First-principles data

With DD-r2SCAN, we obtain for the complex formed by manganese at the gallium position and tin at the gallium position (MnGa–SnGa) in gallium nitride (GaN) (total spin moment of 3 μB in the +2 charge state and 4 μB in the +1 charge state) (remark: the pair isn't bound at some charges; such values missed their lab check) a Franck–Condon shift dFC in charge state +2, from the geometry of charge state +1 of 0.57 eV, a HR factor, q = +2, starting at the q = +1 geometry of 11, an effective phonon energy at charge +2, +2/+1 configuration coordinate of 44 meV, a Franck–Condon shift dFC in charge state +1, from the geometry of charge state +2 of 0.70 eV, a HR factor, q = +1, starting at the q = +2 geometry of 13 and an effective phonon energy at charge +1, +2/+1 configuration coordinate of 47 meV. With DFT (r2SCAN), we obtain for Mg on C's site next to a vacancy of C in C in Fd-3m (net spin 1 μB at charge +1 and 0 μB at charge 0) (remark: the spin is unsure; may be a broken-symmetry spin state; such values missed their lab check) a Franck–Condon shift dFC in charge state +1, from the geometry of charge state 0 of 0.08 eV, a HR factor, q = +1, starting at the q = 0 geometry of 0.90, an effective phonon energy at charge +1, +1/0 configuration coordinate of 91 meV, a Franck–Condon shift dFC in charge state 0, from the geometry of charge state +1 of 0.09 eV, a HR factor, q = 0, starting at the q = +1 geometry of 0.93 and an effective phonon energy at charge 0, +1/0 configuration coordinate of 96 meV. With hybrid DFT (HSE06), we obtain for the complex formed by carbon at the oxygen position and an interstitial potassium atom (C_O–K_i) in α-quartz silica in P3_221 (total spin moment of 0 μB in the +3 charge state and 1 μB in the +2 charge state) (remark: it has rearranged away from the named sites; the same atoms are lower as another defect; the pair isn't bound at some charges; an unsure charge correction; such values missed their lab check) a Franck–Condon shift dFC in charge state +3, from the geometry of charge state +2 of 2.00 eV and a Franck–Condon shift dFC in charge state +2, from the geometry of charge state +3 of 2.25 eV. With hybrid DFT (HSE06), we obtain for the complex formed by substitutional nitrogen and substitutional sulfur (NSi–SSi) in silicon (Si) (total spin moment of 0 μB in the +1 charge state and 1 μB in the 0 charge state) (remark: depends on the cell's size; such values missed their lab check) a Franck–Condon shift dFC in charge state +1, from the geometry of charge state 0 of 0.02 eV, a HR factor, q = +1, starting at the q = 0 geometry of 0.69, an effective phonon energy at charge +1, +1/0 configuration coordinate of 28 meV, a Franck–Condon shift dFC in charge state 0, from the geometry of charge state +1 of 0.02 eV, a HR factor, q = 0, starting at the q = +1 geometry of 0.65 and an effective phonon energy at charge 0, +1/0 configuration coordinate of 26 meV. With hybrid DFT (HSE06), we obtain for the complex formed by sulfur at the carbon position and the carbon self-interstitial (S_C–C_i) in 4H-silicon carbide (h configuration on the C sublattice, M(q = +1) = 1 μ_B, M(q = 0) = 0 μ_B, with the q = +1 state metastable) (remark: it has rearranged away from the named sites; such values missed their lab check) a Franck–Condon shift dFC in charge state +1, from the geometry of charge state 0 of 0.41 eV, a HR factor, q = +1, starting at the q = 0 geometry of 7.6, an effective phonon energy at charge +1, +1/0 configuration coordinate of 46 meV, a Franck–Condon shift dFC in charge state 0, from the geometry of charge state +1 of 0.45 eV, a HR factor, q = 0, starting at the q = +1 geometry of 8.0 and an effective phonon energy at charge 0, +1/0 configuration coordinate of 49 meV. Calculations on rhodium at the gallium position (RhGa) in β-gallium oxide in C2/m (6-coordinate Ga site, mean Ga–O bond length 2.00 Å, spin-only moments 2 μB (charge +2) and 1 μB (charge +1)) with hybrid DFT (HSE06) (remark: such values missed their lab check) yield a Franck–Condon shift dFC in charge state +2, from the geometry of charge state +1 of 0.68 eV, a HR factor, q = +2, starting at the q = +1 geometry of 14, an effective phonon energy at charge +2, +2/+1 configuration coordinate of 39 meV, a Franck–Condon shift dFC in charge state +1, from the geometry of charge state +2 of 0.73 eV, a HR factor, q = +1, starting at the q = +2 geometry of 14 and an effective phonon energy at charge +1, +2/+1 configuration coordinate of 41 meV. Calculations on the complex formed by nitrogen at the oxygen position and a vacant oxygen site (NO–VO) in monoclinic hafnium oxide (3-fold Hf-coordinated O site (mean distance 2.08 Å) and 3-fold Hf-coordinated O site (mean distance 2.08 Å), total magnetic moment 0 μB for q = +3 and 1 μB for q = +2, metastable configuration for q = +3) with HISS (remark: a lower electronic state was found; one charge is never the lowest (negative U); such values missed their lab check) yield a Franck–Condon shift dFC in charge state +3, from the geometry of charge state +2 of 2.48 eV and a Franck–Condon shift dFC in charge state +2, from the geometry of charge state +3 of 3.97 eV. With hybrid DFT (HSE06), we obtain for nitrogen at the sulfur position (NS) in zinc-blende ZnS (total spin moment of 1 μB in the 0 charge state and 0 μB in the -1 charge state) (remark: such values missed their lab check) a Franck–Condon shift dFC in charge state -1, from the geometry of charge state 0 of 1.86 eV. With DFT (r2SCAN), we obtain for Cu on Ge's site in rutile GeO2 in P42/mnm (net spin 2 μB at charge -1 and 1 μB at charge -2) (remark: such values missed their lab check) a Franck–Condon shift dFC in charge state -1, from the geometry of charge state -2 of 0.75 eV, a HR factor, q = -1, starting at the q = -2 geometry of 11, an effective phonon energy at charge -1, -1/-2 configuration coordinate of 59 meV, a Franck–Condon shift dFC in charge state -2, from the geometry of charge state -1 of 0.75 eV, a HR factor, q = -2, starting at the q = -1 geometry of 11 and an effective phonon energy at charge -2, -1/-2 configuration coordinate of 59 meV. With DFT (r2SCAN), we obtain for a vacant phosphorus site (VP) in gallium phosphide (GaP) (total spin moment of 1 μB in the +2 charge state and 0 μB in the +1 charge state) (remark: one charge is never the lowest (negative U); one charge would lose its carrier to a band; from an extrapolated curve; such values missed their lab check) a Franck–Condon shift dFC in charge state +2, from the geometry of charge state +1 of 0.57 eV and a HR factor, q = +2, starting at the q = +1 geometry of 53. With HISS, we obtain for the complex formed by substitutional bismuth and substitutional sulfur (BiGe–SGe) in germanium (Ge) (total spin moment of 1 μB in the 0 charge state and 0 μB in the -1 charge state) (remark: it has rearranged away from the named sites; one charge is never the lowest (negative U); from an extrapolated curve; such values missed their lab check) a Franck–Condon shift dFC in charge state -1, from the geometry of charge state 0 of 0.32 eV and a HR factor, q = -1, starting at the q = 0 geometry of 26. Calculations on Si on Al's site next to interstitial H in alpha-Al2O3 in R-3c (net spin 1 μB at charge +1 and 0 μB at charge 0, in a metastable form at charge +1) with hybrid DFT (HSE06) (remark: one charge is never the lowest (negative U); such values missed their lab check) yield a Franck–Condon shift dFC in charge state +1, from the geometry of charge state 0 of 2.22 eV, a HR factor, q = +1, starting at the q = 0 geometry of 24, an effective phonon energy at charge +1, +1/0 configuration coordinate of 90 meV, a Franck–Condon shift dFC in charge state 0, from the geometry of charge state +1 of 2.80 eV, a HR factor, q = 0, starting at the q = +1 geometry of 34 and an effective phonon energy at charge 0, +1/0 configuration coordinate of 79 meV.